DFT results

compound & symmetry & system & functional & remark & result \\
\hline
Pt2S2SeTe & Cm & Cr substituting for Pt (next to 1 S, 2 Se and 3 Te), 1 in 12 & rVV10 & - & energy of substitution 0.11 eV \\
TlCdBr3 & Pnma & (001) surface, 7.6 Å film & DFT (PBEsol) & - & ionization potential (IP) 6.35 eV \\
AlGaScZn & Pmmm & Ta_Sc defect, substituted fraction x = 1/8 & r2SCAN meta-GGA & - & DOS near EF (about ±0.4 eV) 0.283 states/eV per atom \\
Co₂CsP₂ & I4/mmm & - & DFT (PBEsol) & - & stiffness matrix element C33 87.13 GPa; stiffness matrix element C44 37.20 GPa; ν (Hill average) 0.203; aggregate compressional wave velocity VP 4.737 km/s; vt (polycrystal) 2.891 km/s; elastic Debye temperature θD 356.6 K \\
YbZn₁₁ & I4₁/amd & neutral Yb_Zn defect (site 2 of 3), Yb-rich environment, 24 atoms per supercell & r2SCAN+SOC & doubtful: it includes the strain energy of another functional's geometry & ΔEf 1.58 eV \\
CGe₃Si₃Sn & Amm2 & In_Si defect (4-fold site), substituted fraction x = 1/12 & MS-PBEl & doubtful: it includes the strain energy of another functional's geometry & energy of substitution -0.96 eV \\
H₆LaO₁₂P₃ & P3 & Si_P defect, substituted fraction x = 1/9 & DFT (PBEsol) & doubtful: the cell isn't fully relaxed & energy of substitution 0.98 eV \\
Zr6PtGe2 & P31m & neutral Zr vacancy (4-fold site), 27-atom cell & rev-vdW-DF2 & - & DOS near EF (about ±0.4 eV) 0.952 states/eV per atom \\
CaSe₂Y & P4/mmm & Na_Ca defect, substituted fraction x = 1/8 & r2SCAN meta-GGA & - & DOS near EF (about ±0.4 eV) 0.274 states/eV per atom \\
CaO₆Y₂Zr & R3 & Lu_Y defect (site 2 of 2), substituted fraction x = 1/8 & r2SCAN+D3(BJ) & - & energy of substitution 0.12 eV \\
B₂Rh₂Sr & Fddd & Ba_Sr defect, substituted fraction x = 1/8 & HSE06 hybrid DFT & - & DOS near EF (about ±0.4 eV) 0.143 states/eV per atom \\
Mg3Se2Te & Cc & (010) surface, 13.0 Å film & r2SCAN meta-GGA & - & calculated Eg 3.15 eV \\
AsGeMgSb & I2₁2₁2₁ & - & DFT (PBEsol) & doubtful: the gap is so narrow that the bands may be inverted & electron effective mass m* 0.04 m_0 \\
Mo₂NbW & Immm & (010)-oriented surface, 9.0-Å-thick slab & vdW-DF3-opt2 & - & DOS near EF (about ±0.2 eV) 0.732 states/eV per atom \\
AsBa₂BiCd & Cmc2₁ & - & r2SCAN meta-GGA & - & calculated Eg 0.22 eV \\
MgNiSn2 & Cmmm & - & MACE-MPA-0 (machine-learned potential) & - & arithmetic mean of the Voigt and Reuss shear moduli 27.32 GPa; VRH Young's modulus 71.02 GPa; ν (Hill average) 0.300; aggregate compressional wave velocity VP 3.947 km/s; vt (polycrystal) 2.110 km/s; elastic Debye temperature θD 251.6 K \\
CoNi₂V₃ & P4/mmm & - & DFT (PBEsol) & - & DOS near EF (about ±0.2 eV) 0.979 states/eV per atom \\
PdRu₄Si₅ & P4/mmm & (110)-oriented surface, 8.3-Å-thick slab & r2SCAN meta-GGA & - & average nearest-neighbor distance ⟨dNN⟩ 2.451 angstrom; slab thickness between the outermost nuclei 6.375 angstrom; minimum interatomic distance 2.363 angstrom \\
Au₂IrZn₅ & I4/mmm & - & r2SCAN meta-GGA & - & volume 14.6 Å3/atom \\
ordered Cd₀.₃₇₅Zn₀.₆₂₅Se & Pmm2 & neutral Zn_Cd defect (site 2 of 3), 32-atom cell, μi = μi(pure element) & r2SCAN meta-GGA & - & ΔEf -0.18 eV \\
NbS₅TeW₂ & Cm & atomically thin sheet, 1 layer thick & DFT-LDA & doubtful & WF 5.54 eV \\
MnRuBi3P & Pm & - & DFT (PBEsol) & not the ground state & volume 21.3 Å3/atom \\
BaCa₂Ga₂Zn₂ & R3̄m & (112̄0)-oriented surface, 11.4-Å-thick slab & HSE06 hybrid DFT & doubtful: it includes the strain energy of another functional's geometry & γ_surf 0.79 J m-2 \\
NiSc₃Zn₂ & C2/m & - & HSE06 hybrid DFT & - & DOS near EF (about ±0.4 eV) 0.532 states/eV per atom \\